First-principles data

At the HSE06 on r2SCAN geometries level, a Zn atom (neighbours O at 1.94, 1.95, 1.98 and 1.99 Å; nearest metal Ga at 3.03 Å; 4.55 Å from the defect) at an O vacancy (charge +1; the missing O was bonded to 1 Ga and 2 Zn; nearest metals Ga at 1.8 Å, Zn at 2.0 Å, Zn at 2.7 Å, Zn at 2.8 Å and Zn at 2.8 Å) in amorphous GaZnO_x (Ga/Zn = 1/5) (remark: not checked against measurements; a learned potential made the glass; the isotropic part lacks core polarization; this form is never the stable one in HSE06) shows an isotropic ⁶⁷Zn hyperfine coupling constant of 7.5 MHz, a ⁶⁷Zn hyperfine principal value (smallest in magnitude) of 6.8 MHz, a ⁶⁷Zn hyperfine coupling Ayy (intermediate-magnitude principal value) of 7.2 MHz and a principal value of A(⁶⁷Zn) with the largest magnitude of 8.4 MHz.
At the HSE06 on r2SCAN geometries level, a Zn atom (neighbours O at 1.91, 1.98, 1.99 and 2.00 Å; nearest metal In at 2.99 Å; 2.2 Å from the defect) at an O vacancy (charge +1; the missing O was bonded to 2 Ga and 1 Zn; nearest metals Ga at 1.8 Å, Ga at 1.9 Å, Zn at 2.2 Å, Zn at 3.6 Å and Zn at 3.7 Å) in amorphous In-Ga-Zn oxide (In:Ga:Zn = 1:4:1) (remark: not checked against measurements; a learned potential made the glass; the isotropic part lacks core polarization; this form is never the stable one in HSE06) shows an isotropic ⁶⁷Zn hyperfine coupling constant of -3.6 MHz, a ⁶⁷Zn hyperfine principal value (smallest in magnitude) of -2.4 MHz, a ⁶⁷Zn hyperfine coupling Ayy (intermediate-magnitude principal value) of -3.2 MHz and a principal value of A(⁶⁷Zn) with the largest magnitude of -5.3 MHz.
According to LAK on r2SCAN geometries, a Zn atom (neighbours O at 1.90, 1.94, 2.03 and 2.04 Å; nearest metal In at 2.87 Å; 4.36 Å from the defect) at an O vacancy holding two H (charge +1; as two H on metals; the missing O was bonded to 2 In and 1 Ga; nearest metals Ga at 1.7 Å, In at 2.0 Å, In at 2.4 Å, Ga at 3.3 Å and Zn at 3.9 Å) in low-density amorphous InGaZnO4 (4.75 g/cm³) (remark: a learned potential made the glass; the structure isn't a minimum in HSE06; the isotropic part lacks core polarization; this form is never the stable one in HSE06) has an isotropic ⁶⁷Zn hyperfine coupling constant of 11.7 MHz, a ⁶⁷Zn hyperfine principal value (smallest in magnitude) of 10.6 MHz, a ⁶⁷Zn hyperfine coupling Ayy (intermediate-magnitude principal value) of 10.8 MHz and a principal value of A(⁶⁷Zn) with the largest magnitude of 13.7 MHz.
At the LAK on r2SCAN geometries level, a Zn atom (neighbours O at 1.88, 1.95, 1.99 and 2.14 Å; nearest metal Zn at 2.82 Å; 2.38 Å from the defect) at an O vacancy (charge +1; the missing O was bonded to 2 Ga and 2 Zn; nearest metals Ga at 1.9 Å, Zn at 2.4 Å, Zn at 2.4 Å, Ga at 2.7 Å and Ga at 3.5 Å) in a-In–Ga–Zn–O with cation ratio In:Ga:Zn = 1:3:6 (remark: not checked against measurements; a learned potential made the glass; the isotropic part lacks core polarization; this form is never the stable one in HSE06) shows an isotropic ⁶⁷Zn hyperfine coupling constant of -1.6 MHz, a ⁶⁷Zn hyperfine principal value (smallest in magnitude) of 1.3 MHz, a ⁶⁷Zn hyperfine coupling Ayy (intermediate-magnitude principal value) of -2.3 MHz and a principal value of A(⁶⁷Zn) with the largest magnitude of -3.8 MHz.
According to DFT (r2SCAN), a Zn atom (neighbours O at 1.89, 1.92, 2.10, 2.23 and 2.31 Å; nearest metal Ga at 2.78 Å; 6.88 Å from the defect) at an O vacancy holding one H (charge 0; as H on metal; the missing O was bonded to 2 Ga and 1 Zn; nearest metals Zn at 1.6 Å, Ga at 1.8 Å, Zn at 3.0 Å, Ga at 3.0 Å and Zn at 3.4 Å) in amorphous GaZnO_x (Ga/Zn = 1/2) (remark: not checked against measurements; a learned potential made the glass; the isotropic part lacks core polarization; this form is never the stable one in HSE06) has an isotropic ⁶⁷Zn hyperfine coupling constant of -6.8 MHz, a ⁶⁷Zn hyperfine principal value (smallest in magnitude) of -6.5 MHz, a ⁶⁷Zn hyperfine coupling Ayy (intermediate-magnitude principal value) of -6.8 MHz and a principal value of A(⁶⁷Zn) with the largest magnitude of -7.1 MHz.
According to HSE06 on r2SCAN geometries, a Zn atom (neighbours O at 2.02, 2.05, 2.06 and 2.24 Å; H at 1.76 Å; nearest metal Zn at 2.76 Å; 1.76 Å from the defect) at interstitial H (charge 0; as H on metal; nearest metals Zn at 1.7 Å, Zn at 1.8 Å, Zn at 2.5 Å, Zn at 2.8 Å and Zn at 2.8 Å) in amorphous InZnO_x (In/Zn = 1/3) (remark: a learned potential made the glass; the structure isn't a minimum in HSE06; the isotropic part lacks core polarization; this form is never the stable one in HSE06) has an isotropic ⁶⁷Zn hyperfine coupling constant of -41.7 MHz, a ⁶⁷Zn hyperfine principal value (smallest in magnitude) of -23.2 MHz, a ⁶⁷Zn hyperfine coupling Ayy (intermediate-magnitude principal value) of -47.5 MHz and a principal value of A(⁶⁷Zn) with the largest magnitude of -54.4 MHz.
According to HSE06 on r2SCAN geometries, a Zn atom (neighbours O at 1.90, 1.90 and 1.90 Å; H at 1.82 Å; nearest metal Zn at 3.02 Å; 1.82 Å from the defect) at interstitial H (charge 0; as H on metal; nearest metals Zn at 1.7 Å, Zn at 1.8 Å, In at 2.9 Å, In at 3.3 Å and In at 3.5 Å) in a-In–Ga–Zn–O with cation ratio In:Ga:Zn = 2:1:2 (remark: a learned potential made the glass; the structure isn't a minimum in HSE06; the isotropic part lacks core polarization; this form is never the stable one in HSE06) has an isotropic ⁶⁷Zn hyperfine coupling constant of -24.1 MHz, a ⁶⁷Zn hyperfine principal value (smallest in magnitude) of -9.4 MHz, a ⁶⁷Zn hyperfine coupling Ayy (intermediate-magnitude principal value) of -30.0 MHz and a principal value of A(⁶⁷Zn) with the largest magnitude of -32.9 MHz.
At the HSE06 on r2SCAN geometries level, a Zn atom (neighbours O at 1.90, 1.92 and 1.94 Å; nearest metal Ga at 2.69 Å; 5.12 Å from the defect) at an O vacancy holding one H (charge 0; as H on metal; the missing O was bonded to 3 In and 1 Ga; nearest metals In at 2.2 Å, Ga at 2.5 Å, In at 2.7 Å, In at 2.9 Å and Zn at 3.4 Å) in amorphous In-Ga-Zn oxide (In:Ga:Zn = 5:1:6) (remark: not checked against measurements; a learned potential made the glass; it may ionize in a larger cell; the isotropic part lacks core polarization; this form is never the stable one in HSE06) shows an isotropic ⁶⁷Zn hyperfine coupling constant of 151 MHz, a ⁶⁷Zn hyperfine principal value (smallest in magnitude) of 139 MHz, a ⁶⁷Zn hyperfine coupling Ayy (intermediate-magnitude principal value) of 141 MHz and a principal value of A(⁶⁷Zn) with the largest magnitude of 173 MHz.
At the DFT (r2SCAN) level, a Zn atom (neighbours O at 1.88, 1.88, 2.00 and 2.30 Å; H at 1.72 Å; nearest metal In at 3.16 Å; 1.72 Å from the defect) at interstitial H (charge 0; as H on metal; nearest metals Zn at 1.7 Å, In at 1.8 Å, Zn at 2.7 Å, Ga at 3.3 Å and In at 3.4 Å) in amorphous In-Ga-Zn oxide (In:Ga:Zn = 1:1:2) (remark: a learned potential made the glass; the structure isn't a minimum in HSE06; the isotropic part lacks core polarization; this form is never the stable one in HSE06) shows an isotropic ⁶⁷Zn hyperfine coupling constant of -38.4 MHz, a ⁶⁷Zn hyperfine principal value (smallest in magnitude) of -21.2 MHz, a ⁶⁷Zn hyperfine coupling Ayy (intermediate-magnitude principal value) of -41.6 MHz and a principal value of A(⁶⁷Zn) with the largest magnitude of -52.5 MHz.
At the HSE06 on r2SCAN geometries level, a Zn atom (neighbours O at 1.96, 1.99, 1.99 and 2.06 Å; nearest metal Ga at 2.82 Å; 4.5 Å from the defect) at an O vacancy (charge +1; the missing O was bonded to 1 Ga and 2 Zn; nearest metals Zn at 1.5 Å, Ga at 2.0 Å, Zn at 2.8 Å, Ga at 3.0 Å and Zn at 3.1 Å) in amorphous Ga-Zn oxide (Ga:Zn = 2:1) (remark: not checked against measurements; a learned potential made the glass; the isotropic part lacks core polarization; this form is never the stable one in HSE06) shows an isotropic ⁶⁷Zn hyperfine coupling constant of 10.4 MHz, a ⁶⁷Zn hyperfine principal value (smallest in magnitude) of 9.8 MHz, a ⁶⁷Zn hyperfine coupling Ayy (intermediate-magnitude principal value) of 9.9 MHz and a principal value of A(⁶⁷Zn) with the largest magnitude of 11.4 MHz.
At the DFT (r2SCAN) level, a Zn atom (neighbours O at 1.90, 1.92 and 1.94 Å; nearest metal Zn at 2.91 Å; 2.16 Å from the defect) at an O vacancy (charge +1; the missing O was bonded to 1 In, 1 Ga and 1 Zn; nearest metals In at 1.9 Å, Zn at 2.2 Å, Ga at 2.8 Å, Zn at 3.1 Å and Zn at 3.3 Å) in amorphous In-Ga-Zn oxide (In:Ga:Zn = 1:1:4) (remark: not checked against measurements; a learned potential made the glass; it may ionize in a larger cell; the isotropic part lacks core polarization; this form is never the stable one in HSE06) shows an isotropic ⁶⁷Zn hyperfine coupling constant of 32.0 MHz, a ⁶⁷Zn hyperfine principal value (smallest in magnitude) of 29.9 MHz, a ⁶⁷Zn hyperfine coupling Ayy (intermediate-magnitude principal value) of 31.2 MHz and a principal value of A(⁶⁷Zn) with the largest magnitude of 34.9 MHz.
According to HSE06 on r2SCAN geometries, a Zn atom (neighbours O at 1.94, 2.00, 2.04 and 2.44 Å; nearest metal Ga at 2.65 Å; 2.19 Å from the defect) at an O vacancy (charge +1; the missing O was bonded to 1 Ga and 2 Zn; nearest metals Ga at 1.5 Å, Zn at 2.1 Å, Zn at 2.2 Å, Ga at 2.9 Å and Ga at 3.2 Å) in amorphous GaZnO_x (Ga/Zn = 1/1) (remark: not checked against measurements; a learned potential made the glass; the isotropic part lacks core polarization; this form is never the stable one in HSE06) has an isotropic ⁶⁷Zn hyperfine coupling constant of 232 MHz, a ⁶⁷Zn hyperfine principal value (smallest in magnitude) of 222 MHz, a ⁶⁷Zn hyperfine coupling Ayy (intermediate-magnitude principal value) of 226 MHz and a principal value of A(⁶⁷Zn) with the largest magnitude of 249 MHz.
At the HSE06 on r2SCAN geometries level, a Zn atom (neighbours O at 1.91, 1.93, 1.99 and 2.00 Å; nearest metal Zn at 2.74 Å; 4.83 Å from the defect) at an O vacancy (charge +1; the missing O was bonded to 2 Ga and 1 Zn; nearest metals Ga at 1.6 Å, Ga at 1.9 Å, Zn at 2.1 Å, Zn at 3.8 Å and Ga at 3.8 Å) in a-In–Ga–Zn–O with cation ratio In:Ga:Zn = 1:3:2 (remark: not checked against measurements; a learned potential made the glass; the isotropic part lacks core polarization; this form is never the stable one in HSE06) shows an isotropic ⁶⁷Zn hyperfine coupling constant of 11.6 MHz, a ⁶⁷Zn hyperfine principal value (smallest in magnitude) of 11.0 MHz, a ⁶⁷Zn hyperfine coupling Ayy (intermediate-magnitude principal value) of 11.3 MHz and a principal value of A(⁶⁷Zn) with the largest magnitude of 12.7 MHz.
According to HSE06 on r2SCAN geometries, a Zn atom (neighbours O at 1.84, 1.89 and 2.01 Å; nearest metal Zn at 2.82 Å; 2.4 Å from the defect) at an O vacancy (charge +1; the missing O was bonded to 1 In and 3 Zn; nearest metals In at 1.7 Å, Zn at 2.2 Å, Zn at 2.4 Å, Zn at 2.9 Å and Zn at 3.3 Å) in amorphous In-Zn oxide (In:Zn = 1:1) (remark: not checked against measurements; a learned potential made the glass; it may ionize in a larger cell; the isotropic part lacks core polarization; this form is never the stable one in HSE06) has an isotropic ⁶⁷Zn hyperfine coupling constant of 10.9 MHz, a ⁶⁷Zn hyperfine principal value (smallest in magnitude) of 4.6 MHz, a ⁶⁷Zn hyperfine coupling Ayy (intermediate-magnitude principal value) of 8.9 MHz and a principal value of A(⁶⁷Zn) with the largest magnitude of 19.3 MHz.
According to DFT (r2SCAN), a Zn atom (neighbours O at 1.92, 1.95, 2.01 and 2.10 Å; H at 1.74 Å; nearest metal Zn at 2.64 Å; 1.74 Å from the defect) at interstitial H (charge 0; as H on metal; nearest metals Zn at 1.6 Å, Zn at 1.7 Å, Zn at 1.9 Å, Zn at 3.2 Å and Zn at 3.2 Å) in a-In–Ga–Zn–O with cation ratio In:Ga:Zn = 2:1:3 (remark: a learned potential made the glass; the structure isn't a minimum in HSE06; the isotropic part lacks core polarization; this form is never the stable one in HSE06) has an isotropic ⁶⁷Zn hyperfine coupling constant of -44.0 MHz, a ⁶⁷Zn hyperfine principal value (smallest in magnitude) of -36.1 MHz, a ⁶⁷Zn hyperfine coupling Ayy (intermediate-magnitude principal value) of -36.4 MHz and a principal value of A(⁶⁷Zn) with the largest magnitude of -59.3 MHz.
At the LAK on r2SCAN geometries level, a Zn atom (neighbours O at 1.94, 1.98, 2.10, 2.10 and 2.36 Å; nearest metal Ga at 2.81 Å; 7.09 Å from the defect) at an O vacancy holding one H (charge 0; as H on metal; the missing O was bonded to 3 Ga; nearest metals Ga at 1.7 Å, Ga at 1.8 Å, Ga at 2.4 Å, Ga at 3.4 Å and Ga at 3.7 Å) in amorphous GaZnO_x (Ga/Zn = 5/1) (remark: not checked against measurements; a learned potential made the glass; the isotropic part lacks core polarization; this form is never the stable one in HSE06) shows an isotropic ⁶⁷Zn hyperfine coupling constant of 7.4 MHz, a ⁶⁷Zn hyperfine principal value (smallest in magnitude) of 6.3 MHz, a ⁶⁷Zn hyperfine coupling Ayy (intermediate-magnitude principal value) of 6.7 MHz and a principal value of A(⁶⁷Zn) with the largest magnitude of 9.1 MHz.
At the LAK on r2SCAN geometries level, a Zn atom (neighbours O at 1.95, 2.11, 2.15, 2.26 and 2.38 Å; H at 1.76 Å; nearest metal Ga at 3.08 Å; 1.76 Å from the defect) at interstitial H (charge 0; as H on metal; nearest metals Zn at 1.8 Å, Ga at 2.6 Å, Ga at 2.7 Å, Ga at 2.9 Å and Zn at 3.1 Å) in a-In–Ga–Zn–O with cation ratio In:Ga:Zn = 2:3:1 (remark: a learned potential made the glass; the isotropic part lacks core polarization; this form is never the stable one in HSE06) shows an isotropic ⁶⁷Zn hyperfine coupling constant of 22.1 MHz, a ⁶⁷Zn hyperfine principal value (smallest in magnitude) of 10.5 MHz, a ⁶⁷Zn hyperfine coupling Ayy (intermediate-magnitude principal value) of 16.6 MHz and a principal value of A(⁶⁷Zn) with the largest magnitude of 39.4 MHz.
At the HSE06 on r2SCAN geometries level, a Zn atom (neighbours O at 1.97, 2.00 and 2.11 Å; nearest metal Zn at 2.48 Å; 1.69 Å from the defect) at an O vacancy (charge +1; the missing O was bonded to 1 In and 3 Zn; nearest metals Zn at 1.7 Å, Zn at 2.3 Å, Zn at 2.4 Å, In at 2.6 Å and Zn at 3.3 Å) in amorphous InZnO_x (In/Zn = 1/5) (remark: not checked against measurements; a learned potential made the glass; the isotropic part lacks core polarization; this form is never the stable one in HSE06) shows an isotropic ⁶⁷Zn hyperfine coupling constant of 275 MHz, a ⁶⁷Zn hyperfine principal value (smallest in magnitude) of 264 MHz, a ⁶⁷Zn hyperfine coupling Ayy (intermediate-magnitude principal value) of 270 MHz and a principal value of A(⁶⁷Zn) with the largest magnitude of 290 MHz.
According to LAK on r2SCAN geometries, a Zn atom (neighbours O at 1.88, 1.92 and 1.92 Å; nearest metal Zn at 3.05 Å; 2.42 Å from the defect) at an O vacancy (charge +1; the missing O was bonded to 1 In and 3 Zn; nearest metals In at 2.2 Å, Zn at 2.4 Å, Zn at 2.5 Å, Zn at 2.6 Å and Zn at 3.3 Å) in amorphous InZnO_x (In/Zn = 1/2) (remark: not checked against measurements; a learned potential made the glass; the structure isn't a minimum in HSE06; it may ionize in a larger cell; the isotropic part lacks core polarization; this form is never the stable one in HSE06) has an isotropic ⁶⁷Zn hyperfine coupling constant of 4.6 MHz, a ⁶⁷Zn hyperfine principal value (smallest in magnitude) of 1.0 MHz, a ⁶⁷Zn hyperfine coupling Ayy (intermediate-magnitude principal value) of 2.1 MHz and a principal value of A(⁶⁷Zn) with the largest magnitude of 10.8 MHz.